{"compound": "Ti2Cu", "space_group": "I4/mmm", "system": "(100) slab, 4.3 Å thin film", "method": "vdW-DF-C09", "remark": "doubtful: it includes the strain energy of another functional's geometry", "γ_surf [J/m^2]": 2.66}
{"compound": "V2NbTa2C5", "space_group": "Immm", "system": "(001) slab, 7.7 Å thin film", "method": "SevenNet-l3i5 (machine-learned potential)", "γ_surf [J/m^2]": 2.85}
{"compound": "K4ZnP2", "space_group": "R-3m", "system": "(11-20) slab, 14.2 Å thin film", "method": "PBE", "γ_surf [J/m^2]": 0.30}
{"compound": "GaP", "system": "(110) slab, 5.8 Å thin film", "method": "PET-OMat-S+D3(BJ) (machine-learned potential)", "γ_surf [J/m^2]": 1.06, "measured": "surface energy = 1.9 J/m² (zinc-blende, (110) face)"}